First-principles data

At the PBEsol level, GaN with dual cation substitution by Li (8.33%) and P (8.33%) in the layered-hexagonal (h-BN-type) phase, layers held planar (cell and ions relaxed to zero stress, single Ga40Li4P4N48 SQS cell) (remark: the same calculation in HSE06 missed its lab check) shows a theoretical energy gap (counting any defect levels) of 1.04 eV. At the DD-PBE0 on r2SCAN+rVV10 geometries level, anatase TiO2:In,H (1 In replacing Ti, 1 interstitial H, 16-formula-unit cell) (unstressed, most stable arrangement identified, Pm space group) (remark: not checked against measurements) shows a theoretical energy gap of 3.58 eV. According to HSE06 on r2SCAN+rVV10 geometries, barium and tungsten co-doped tetragonal-phase ZrO2 (P42/nmc), at 6.25% and 6.25% of cation sites, respectively (cell and ions relaxed to zero stress, single Zr28Ba2W2O64 SQS cell) (remark: not checked against measurements; the tetragonal cell is distorted, and is tetragonal only on average) has a theoretical energy gap (counting any defect levels) of 4.32 eV. According to HSE06, monoclinic (P21/c) Hf0.5Zr0.5O2 with Ca on 6.25% of the cation sites and Ta on 12.5% of the cation sites (stress-free, one quasi-random Hf13Zr13Ta4Ca2O64 cell) (remark: not checked against measurements) has a theoretical energy gap (counting any defect levels) of 5.16 eV. At the HSE06 on r2SCAN+rVV10 geometries level, Eu-doped tetragonal (P42/nmc) HfO2 with Eu on 6.25% of cation sites and compensating vacancies on 1.56% of O sites (cell and ions relaxed to zero stress, single Hf30Eu2O63 SQS cell) (remark: not checked against measurements; the tetragonal cell is distorted, and is tetragonal only on average; 4f levels left out) shows a theoretical energy gap (counting any defect levels) of 6.03 eV. According to DD-PBE0 on r2SCAN+rVV10 geometries, Sr4Zr3O10 in the Ruddlesden-Popper structure ((001)-oriented film under -2% biaxial strain, space group P21/c) (remark: not checked against measurements; the Ruddlesden-Popper cell can't hold tilts that may lower it) has a theoretical energy gap of 5.99 eV. At the HSE06 on r2SCAN+rVV10 geometries level, polar orthorhombic ZrO2 (space group 29) with cation-site La at 12.5% and compensating O vacancies on 3.12% of the O sublattice (on a (111) polar-phase template at 0% epitaxial strain, in its own energetically favored orientation, one Zr28La4O62 quasirandom configuration) (remark: not checked against measurements; the best-oriented polar phase is strongly distorted) shows a theoretical energy gap (counting any defect levels) of 5.16 eV. According to HSE06 on r2SCAN+rVV10 geometries, Nd-doped monoclinic ZrO2 (P21/c) with Nd on 6.25% of cation sites and charge-compensating vacancies on 1.56% of O sites (on a (001) polar-phase template at -2% epitaxial strain, in its own energetically favored orientation, one Zr30Nd2O63 quasirandom configuration) (remark: not checked against measurements; 4f levels left out) has a theoretical energy gap (counting any defect levels) of 5.02 eV. According to PBEsol, antipolar orthorhombic HfO2 (space group Pbca) in which aluminum and gadolinium substitute for 6.25% and 6.25% of the cations, respectively, and 3.12% of the oxygen sites are left empty to compensate (cell and ions relaxed to zero stress, single Hf28Al2Gd2O62 SQS cell) (remark: not checked against measurements; 4f levels left out) has a theoretical energy gap (counting any defect levels) of 4.11 eV. At the LDA level, a 3-layer stack of α-In2Se3 (fourfold side down) in AbBcA CaAbC BcCaB stacking (stacking order: bottom → top, anions: uppercase) (remark: not checked against measurements; rough, as the gap is nearly or fully closed; a negative gap means that bands overlap) shows a theoretical energy gap of -0.08 eV. At the LDA level, antipolar orthorhombic (Pbca) ZrO2 with Ba on 3.12% of the cation sites and W on 3.12% of the cation sites (stress-free, one quasi-random Zr30BaWO64 cell) (remark: not checked against measurements) shows a theoretical energy gap (counting any defect levels) of 2.17 eV. At the LDA level, tetragonal (P42/nmc) ZrO2 with Ba on 3.12% of the cation sites and Mo on 3.12% of the cation sites (stress-free, one quasi-random Zr30BaMoO64 cell) (remark: not checked against measurements) shows a theoretical energy gap (counting any defect levels) of 2.23 eV.